Computed values

| formula | case | method | remark | reaction threshold energy from thermochemistry at 0 K [eV] |
|---|---|---|---|---|
| SiH2F⁻ formation by electron attachment to gas-phase SiH2FCl with loss of a neutral chlorine atom | - | CCSD(T)//ωB97X-D3(BJ) | not checked against measurements | 3.43 |
| gas-phase dissociative ionization e⁻ + isoprene → CH3CCH2⁺ + C2H3 + 2 e⁻ | parent molecule: 2-methyl-1,3-butadiene | PBE0-D3(BJ)//ωB97X-D3(BJ) | - | 12.20 |
| Br⁻ + NF⁺ ion-pair channel of gas-phase NFBr under electron impact | - | CCSD(T)//ωB97X-D3(BJ) | not checked against measurements | 10.35 |
| F⁻ + ZnH⁺ ion-pair channel of gas-phase ZnHF under electron impact | - | ωB97M-V//ωB97X-D3(BJ) | not checked against measurements | 9.96 |
| gas-phase dissociative ionization e⁻ + Ru(CO)(CNMe) → Ru(CO) + CNMe⁺ + 2 e⁻ | CNMe: methyl isocyanide | CCSD(T)//ωB97X-D3(BJ) | not checked against measurements; some of this molecule's thresholds have a large triples correction; a ground state's spin is unsure | 13.24 |
| O⁻ + HfI⁺ ion-pair channel of gas-phase HfOI under electron impact | - | ωB97M-V//ωB97X-D3(BJ) | not checked against measurements; spin-contaminated | 12.84 |
| gas-phase dissociative electron attachment e⁻ + SiMe2(OiPr) → SiMe2⁻ + OiPr | - | B2GP-PLYP-D3(BJ)//ωB97X-D3(BJ) | not checked against measurements | 3.51 |
| gas-phase dissociative ionization e⁻ + MoOCl(NEt2) → MoOCl + NEt2⁺ (rearranged) + 2 e⁻ | - | PBE0-D3(BJ)//ωB97X-D3(BJ) | not checked against measurements; a ground state's spin is unsure | 8.47 |
| the gas-phase ion-pair formation e⁻ + MoCl2(NCMe) → MoCl2⁻ + MeCN⁺ + e⁻ | NCMe: acetonitrile | ωB97M-V//ωB97X-D3(BJ) | not checked against measurements | 11.09 |
| dissociative electron attachment to gas-phase BBr producing B⁻ and Br | - | B2GP-PLYP-D3(BJ)//ωB97X-D3(BJ) | not checked against measurements | 4.04 |
| the gas-phase dissociative ionization e⁻ + ReO3(OH) → ReO2(OH) + O⁺ + 2 e⁻ | - | PBE0-D3(BJ)//ωB97X-D3(BJ) | not checked against measurements | 19.73 |
| gas-phase dissociative electron attachment e⁻ + SnMe3(CH2tBu) → SnMe3 + CH2tBu⁻ | - | PBE0-D3(BJ)//ωB97X-D3(BJ) | not checked against measurements | 2.80 |
| the gas-phase dissociative electron attachment e⁻ + MoOI2 → MoOI + I⁻ | - | r2SCAN-D4//ωB97X-D3(BJ) | not checked against measurements | 0.16 |
| the gas-phase dissociative electron attachment e⁻ + AlF3(C2H4) → AlF2(C2H4) + F⁻ | - | ωB97M-V//ωB97X-D3(BJ) | not checked against measurements | 2.91 |
| gas-phase dissociative electron attachment e⁻ + SnMe(OMe)3 → Sn(OMe)3⁻ + CH3 | - | r2SCAN-D4//ωB97X-D3(BJ) | not checked against measurements | -0.43 |
| the gas-phase dissociative electron attachment e⁻ + NiF(dmamp) → Ni(dmamp)⁻ + F | dmamp: 1-dimethylamino-2-methyl-2-propoxo | ωB97M-V//ωB97X-D3(BJ) | not checked against measurements; a ground state's spin is unsure | 5.03 |
| the gas-phase dissociative electron attachment e⁻ + TiCl(OH) → TiCl⁻ + OH | - | CCSD(T)//ωB97X-D3(BJ) | not checked against measurements | 4.20 |
| gas-phase Mo(C4H6)(CO)2⁺ production via e⁻ + Mo(C4H6)(CO)3 → Mo(C4H6)(CO)2⁺ + CO + 2e⁻ | ligand: butadiene | B2GP-PLYP-D3(BJ)//ωB97X-D3(BJ) | not checked against measurements; a ground state's spin is unsure | 9.24 |
| gas-phase dissociative electron attachment e⁻ + n-C3F7 → C3F6 + F⁻ | parent molecule: heptafluoropropyl radical | ωB97M-V//ωB97X-D3(BJ) | not checked against measurements | -0.83 |
| gas-phase dissociative electron attachment e⁻ + MoO2MeCl → MoO2Me + Cl⁻ | - | r2SCAN-D4//ωB97X-D3(BJ) | not checked against measurements | 1.07 |
| gas-phase ion-pair formation e⁻ + Al(tBu)2 → Al(tBu)⁺ + tBu⁻ + e⁻ | - | B2GP-PLYP-D3(BJ)//ωB97X-D3(BJ) | not checked against measurements | 8.39 |
| gas-phase dissociative electron attachment e⁻ + Ru(allyl)2(cod) → Ru(allyl)2⁻ + cod | cod: 1,5-cyclooctadiene | ωB97M-V//ωB97X-D3(BJ) | not checked against measurements | 1.21 |
| gas-phase dissociative electron attachment e⁻ + MeNO2 → NO2 + CH3⁻ | parent molecule: nitromethane | ωB97M-V//ωB97X-D3(BJ) | not checked against measurements | 2.53 |
| the gas-phase ion-pair formation e⁻ + MoOCl(OtBu) → MoOCl⁻ + OtBu⁺ (rearranged) + e⁻ | - | B2GP-PLYP-D3(BJ)//ωB97X-D3(BJ) | not checked against measurements; a ground state's spin is unsure | 8.79 |